Simulation summary

crystal & case & theory & remark & initial-state O 1s binding energy relative to the average for oxygen in the defect-free film [eV] & initial-state oxygen 1s core-electron binding energy minus that of the same atom without the defect [eV] \\
\hline
low-density amorphous InGaZnO₄ (5.53 g/cm³) & O atom (neighbours Ga at 1.84 Å (which has 3 O), Zn at 1.95 Å (4 O), In at 2.16 Å (6 O); 3.06 Å from the defect) at an O vacancy (charge 0; the missing O was bonded to 1 In, 2 Ga and 1 Zn; nearest metals Ga at 1.7 Å, Zn at 1.8 Å, In at 2.4 Å, Ga at 2.5 Å and Ga at 3.4 Å) & DFT (r2SCAN) & not checked against measurements; a learned potential made the glass; with the core hole its sign may differ & -0.78 & -0.34 \\
amorphous oxide with a metal composition of In:Ga:Zn = 2:2:1 & O atom (bonded to 3 In; 3.63 Å from the defect) at interstitial H (charge -1; as a hydroxyl; nearest metals Ga at 2.3 Å, Ga at 2.8 Å, In at 2.9 Å, Zn at 2.9 Å and In at 3.3 Å) & DFT (r2SCAN) & not checked against measurements; a learned potential made the glass; metals trap two of the electrons, and in HSE06 such forms are almost never as stable as charge +1; includes a lasting rearrangement of the glass; without the cell's charged background, about 0.2 eV higher per unit of positive charge; with the core hole its sign may differ & -0.59 & 0.04 \\